First-principles data

amorphous indium gallium zinc oxide with an atomic ratio of In:Ga:Zn = 1:1:4, O atom (bonded to 1 In, 1 Ga and 2 Zn; 3.42 Å from the defect) at interstitial H (charge +1; as a hydroxyl; nearest metals Zn at 2.3 Å, Ga at 2.4 Å, Zn at 2.5 Å, Ga at 2.6 Å and Zn at 3.1 Å) by DFT-r2SCAN (remark: such values missed their lab check; a learned potential made the glass; includes a lasting rearrangement of the glass) → quadrupole coupling C_Q of ¹⁷O -3.42 MHz, field-gradient asymmetry η 0.20
amorphous indium gallium zinc oxide with an atomic ratio of In:Ga:Zn = 5:1:3, O atom (bonded to 4 In; 3.86 Å from the defect) at interstitial H (charge +1; as a hydroxyl; nearest metals In at 2.5 Å, Ga at 2.5 Å, Zn at 2.9 Å, In at 2.9 Å and In at 3.1 Å) by LAK on r2SCAN geometries (remark: such values missed their lab check; a learned potential made the glass; includes a lasting rearrangement of the glass) → quadrupole coupling C_Q of ¹⁷O 1.06 MHz
amorphous indium gallium zinc oxide with an atomic ratio of In:Ga:Zn = 4:2:3, O atom (bonded to 2 In and 1 Ga; 2.55 Å from the defect) at an O vacancy holding one H (charge -1; as H on metal; the missing O was bonded to 2 In and 1 Ga; nearest metals In at 1.8 Å, In at 1.8 Å, Ga at 2.1 Å, In at 3.1 Å and Ga at 3.2 Å) by DFT-r2SCAN (remark: such values missed their lab check; a learned potential made the glass; it may ionize in a larger cell; metals trap two of the electrons, and in HSE06 such forms are almost never as stable as charge +1) → quadrupole coupling C_Q of ¹⁷O 4.13 MHz, field-gradient asymmetry η 0.45
amorphous In-Ga-Zn oxide (In:Ga:Zn = 2:3:1), O atom (bonded to 3 In; to 3 In and 1 Ga without the defect; 2.78 Å from the defect) at an O vacancy (charge +2; the missing O was bonded to 1 In and 2 Ga; nearest metals Ga at 1.9 Å, In at 2.0 Å, Ga at 2.2 Å, In at 2.9 Å and Ga at 3.6 Å) by LAK on r2SCAN geometries (remark: such values missed their lab check; a learned potential made the glass; includes a lasting rearrangement of the glass) → quadrupole coupling C_Q of ¹⁷O 3.39 MHz
amorphous Ga-Zn-O with Ga:Zn = 2:1, O atom (bonded to 3 Ga; 3.99 Å from the defect) at an O vacancy (charge 0; the missing O was bonded to 3 Ga; nearest metals Ga at 1.3 Å, Ga at 1.8 Å, Ga at 2.9 Å, Zn at 3.4 Å and Ga at 3.5 Å) by LAK on r2SCAN geometries (remark: such values missed their lab check; a learned potential made the glass; includes a lasting rearrangement of the glass) → quadrupole coupling C_Q of ¹⁷O 5.63 MHz
amorphous In-Zn oxide (In:Zn = 5:1), O atom (bonded to 3 In and 1 Zn at 1.93 to 2.31 Å), defect-free, quenched sample 7 by r2SCAN with semicore states (remark: such values missed their lab check; a learned potential made the glass) → quadrupole coupling C_Q of ¹⁷O 1.28 MHz
amorphous indium gallium zinc oxide with an atomic ratio of In:Ga:Zn = 1:4:1, O atom (bonded to 1 In and 3 Ga; 3.19 Å from the defect) at interstitial H (charge +1; as a hydroxyl; nearest metals Ga at 2.4 Å, In at 2.8 Å, Ga at 2.8 Å, Ga at 3.0 Å and In at 3.1 Å) by HSE06 on r2SCAN geometries (remark: such values missed their lab check; a learned potential made the glass) → quadrupole coupling C_Q of ¹⁷O 2.65 MHz
amorphous In-Ga-O with In:Ga = 1:5, O atom (bonded to 3 Ga; 3.08 Å from the defect) at interstitial H (charge -1; as a hydroxyl; nearest metals Ga at 2.2 Å, Ga at 2.4 Å, In at 2.7 Å, In at 3.0 Å and Ga at 3.2 Å) by DFT-r2SCAN (remark: such values missed their lab check; a learned potential made the glass; metals trap two of the electrons, and in HSE06 such forms are almost never as stable as charge +1; includes a lasting rearrangement of the glass) → quadrupole coupling C_Q of ¹⁷O 6.20 MHz, field-gradient asymmetry η 0.27